La8SnSb5 (I-4) / r²SCAN+rVV10 / V/N: 33 A^3/atom
ruthenium tetraboride (RuB4) (#59) / r²SCAN / V/N: 8 A^3/atom